Compound & Space group & System & Functional & Remark & Result \\
\hline
K2RbLaI6 & #146 & - & DFT (LDA) & doubtful: it includes the strain energy of another functional's geometry & formation energy -1.8 eV per atom \\
Cd4MgS3Te2 & #160 & - & DFT-r2SCAN & without LO-TO splitting & highest zone-center phonon 359 cm⁻¹ \\
chalcopyrite CuBSe2 & - & uniaxially strained by -1.5% along [110] & DFT-r2SCAN & - & lowest optical phonon at the zone centre (negative if imaginary) 78.64 cm⁻¹; mean electronic relative permittivity 8.880; long-wavelength refractive index (mean over directions) 2.980 \\
ZrTiFeAl3 & #160 & - & EAM (force field) & doubtful: it relaxed to a cell whose proportions differ from the given one's by over 8% & volume 16 Å³ per atom \\
InPS3 & #36 & - & rVV10 & - & electron effective mass 0.36 electron masses \\
NbFeIr6 & #187 & - & AM05 & not the ground state & magnetic moment 0.4 μB per atom \\
Ca2TeI2 & R-3m & on the lattice of Sr2TeI2 & r²SCAN+rVV10 & without LO-TO splitting & highest zone-center phonon 201 cm⁻¹ \\
Cu2IrZn & P4/mmm & - & DFT-r2SCAN & - & formation energy -0.1 eV per atom \\
Sr2MgZn & #123 & [100], [001] shear strain component = +2.25% & DFT-HSE06 & without LO-TO splitting & highest zone-center phonon 163 cm⁻¹ \\
KZnHgGaSe4 & I-4 & - & DFT-r2SCAN & - & highest zone-centre vibration of the computed cell 228.8 cm⁻¹ \\
CdGaSbS & #160 & -2.4% (11-20) biaxial strain & DFT-PBEsol & - & volume 26 Å³ per atom \\
KSrBiI6 & #149 & - & DFT-PBEsol & - & mean electronic relative permittivity 4.078; long-wavelength refractive index (mean over directions) 2.019; birefringence (extraordinary less ordinary index) -0.077 \\
Mg6GaSn & P4/mmm & - & DFT-r2SCAN & - & density of states within about 0.2 eV of the Fermi level 0.400 states/eV per atom \\
Ge4RuP4 & #1 & - & DFT-r2SCAN & without LO-TO splitting & highest zone-center phonon 419 cm⁻¹ \\
PdNiO2 & R-3m & -1% biaxial strain in the (0001) plane & DFT-PBEsol & - & lowest optical phonon at the zone centre (negative if imaginary) 148.5 cm⁻¹ \\
Li3NbO4 (lithium orthoniobate) & #44 & - & DFT-HSE06 & - & calculated smallest direct gap 4.752 eV \\
Na3AgI3Br & #221 & - & DFT-r2SCAN & - & static dielectric constant 14 \\
Mn2RuC6P6 & P-31m & - & DFT-r2SCAN & not the ground state & formation energy 0.9 eV per atom \\
Fe6Co4NiPt & #12 & - & DFT-r2SCAN & doubtful: it relaxed to a cell whose proportions differ from the given one's by over 8% & volume 12 Å³ per atom \\
ScIrSi & #189 & - & DFT-r2SCAN & - & formation energy -1.2 eV per atom \\
LaLuNSeF & #12 & - & DFT-PBEsol & - & bulk modulus 65 GPa \\
SrCa2Ga4 & #71 & - & DFT-PBEsol & - & formation energy -0.5 eV per atom \\
Au2CdSiSeS2Te & #8 & - & CAM-B3LYP & - & volume 26 Å³ per atom \\
Cu4SnSb & #12 & in the Au4SnSb lattice & DFT-r2SCAN & doubtful: a control may not isolate what it is meant to, or may not be quite as described & density of states within about 0.2 eV of the Fermi level 0.426 states/eV per atom; Drude plasma energy (mean over directions) 5.481 eV; resistivity times mean free path, ρλ (mean over directions) 12.99 10⁻¹⁶ Ω m² \\